DFT results

| crystal | symmetry | method | g(EF) [per eV per atom] |
|---|---|---|---|
| tetragonal Sr2Co3RuGe4 | P-4m2 | r2SCAN meta-GGA | 0.35 |
| cubic VCrIrAl | F-43m | r2SCAN meta-GGA | 0.51 |
| tetragonal LaNiRhGaAs | P4/nmm | r2SCAN meta-GGA | 0.80 |
| tetragonal LiSr2Pd4As3 | P-4m2 | r2SCAN meta-GGA | 0.44 |
| monoclinic Au3Sn2Bi2 | C2/m | r²SCAN+rVV10 | 0.39 |
| tetragonal ZrNiGa2 | I4mm | r2SCAN meta-GGA | 0.37 |
| tetragonal Ti4WIr3 | P4/mmm | r2SCAN meta-GGA | 0.79 |
| rhombohedral Sc4NiCu2Zn | R-3m | r2SCAN meta-GGA | 0.56 |
| orthorhombic VGe | Cmcm | r2SCAN meta-GGA | 0.42 |
| UB12 | Fm-3m | r2SCAN meta-GGA | 0.24 |
| cubic TbZn | Pm-3m | r2SCAN meta-GGA | 0.98 |
| hexagonal PuPdGa | P63/mmc | r2SCAN meta-GGA | 0.55 |
| orthorhombic La5Au2Ge2 | Cmce | r2SCAN meta-GGA | 0.78 |
| monoclinic IrPt5Zn6 | P2/m | r2SCAN meta-GGA | 0.25 |
| orthorhombic RbHgSnTe3 | Cmcm | r²SCAN+rVV10 | 0.40 |
| monoclinic Ca2PdSb2 | C2/m | r²SCAN+rVV10 | 0.50 |